We ran ωB97X-D3(BJ) on the saddle point for the gas-phase SiHCl3 + SiH2Cl2 → SiCl4 + SiH3Cl ligand-exchange reaction (singlet path) and found that its Si-H distance (breaking bond) is 1.70 Å, its Si-H Mayer bond order (breaking bond) is 0.41, its Si-Cl distance (breaking bond) is 2.40 Å, its Si-Cl Mayer bond order (breaking bond) is 0.54, its Si-Cl distance (forming bond) is 2.15 Å and its Si-Cl Mayer bond order (forming bond) is 0.88.
We ran HSE06 on r²SCAN geometries on an O atom (bonded to 1 In and 2 Ga; 3.28 Å from the defect) at interstitial H (charge +1; as a hydroxyl; nearest metals Zn at 2.3 Å, Zn at 2.4 Å, Ga at 2.5 Å, Ga at 2.8 Å and In at 3.2 Å) in a-InGaZnO4 obtained at a quenching rate of 270 K ps⁻¹ (remark: such values missed their lab check; a learned potential made the glass) and found that its quadrupole coupling C_Q of ¹⁷O is 5.74 MHz.
We ran r2SCAN on interstitial hydrogen close to the interface of m-ZrO2(001) with amorphous SiO2 (6.3 Å into the amorphous SiO2 from interface 1, bonded to 1 O at charge +1, bonded to 1 Si at charge -1) (remark: one site in one model; a metastable level in HSE06; its depth differs with its charge; the same calculation in HSE06 missed its lab check) and found that its transition level above valence band of monoclinic ZrO2 (0/-1) is 2.54 eV.
We ran harmonic transition-state theory on optB88-vdW//rev-vdW-DF2 on the reaction SiN(CH3)2* → N(CH3)2* + Si* on Mo(111) (remark: the same calculation in rev-vdW-DF2 missed its lab check on barriers) and found that its log10 of the forward rate constant in s⁻¹ (200 °C) is 10.1, its log10 of the forward rate constant in s⁻¹ (300 °C) is 10.7, its log10 of the forward rate constant in s⁻¹ (400 °C) is 11.1 and its log10 of the backward rate constant in s⁻¹ (300 °C, per site at unit coverages) is 6.6.
When solid Mg(C5Me5)2 (molecular crystal, space group P21/c, 6 formula units per primitive cell) is calculated with rev-vdW-DF2, the density is 1.084 g/cm³ and the lattice constant along the unique axis is 12.310 Å.
We ran HSE06 on r²SCAN+rVV10 geometries on the polar Pca2₁ phase of HfO2 with 3.12 cat.% Sr and compensating vacancies on 1.56% of O sites (clamped to the polar phase's (111) plane at -2% biaxial strain, in its own lowest orientation, one quasi-random Hf31SrO63 cell) (remark: not checked against measurements) and found that its theoretical band gap (counting any defect levels) is 5.30 eV.
When the gas-phase reaction HN(CH3)2 → CH3NH + CH3 is calculated with a collision-limit estimate on r²SCAN-D4//PBE0-D3(BJ) with Lindemann falloff (remark: not checked against measurements), the log10 of an upper bound on the rate constant in s⁻¹ (300 °C, in 100 Pa of N2) is -9.6.
We ran PBE0-D3(BJ)//ωB97X-D3(BJ) on the vapor-phase ligand metathesis of MoOCl3 with SiH2I2 giving MoOCl2I and SiH2ClI (remark: not checked against measurements) and found that its reaction enthalpy at 298 K is -22.4 kJ/mol.